At the r²SCAN level, the (101̄4) facet of lanthanum thorium nitride LaThN₂ [R3̄m] shows a work function of 1.95 eV. According to GGA-PBE, the (010) facet of barium lanthanum indium oxide Ba₂La₇In₃O₃ [Cmmm] has a work function of 2.26 eV. At the r2SCAN+rVV10 level, the (001) facet of lutetium zirconium antimonide LuZrSb [I4/mmm] shows a work function of 2.74 eV. At the GGA-PBE level, the (101̄2) facet of strontium silver arsenide SrAgAs [P6₃/mmc] shows a work function of 3.37 eV. According to r²SCAN, the (111) surface of CaAuPb [Pnma] has a work function of 3.50 eV. According to r²SCAN, the (101̄0) facet of magnesium titanium oxide MgTiO₂ [P6₃/mmc] has a work function of 2.96 eV. At the r2SCAN+rVV10 level, a (110)-oriented intermetallic Pt₃Ga₇ surface [Im3̄m] (another cut) shows a work function of 4.37 eV. According to GGA-PBE, the (101̄0) facet of barium hafnium selenide BaHfSe₃ [P6₃/mmc] has a work function of 4.27 eV. According to r²SCAN, the (112) surface of CeIr2Be2 [I4/mmm] has a work function of 3.78 eV. At the r2SCAN+rVV10 level, the (101̄3) facet of barium thorium nitride Ba₂ThN₂ [P3̄m1] shows a work function of 2.38 eV. At the r²SCAN level, a (100)-oriented Ir3Ge7-type Mo₃Sb₇ surface shows a work function of 4.73 eV. At the GGA-PBE level, the (001) surface of CaScGa [I4/mmm] shows a work function of 1.97 eV.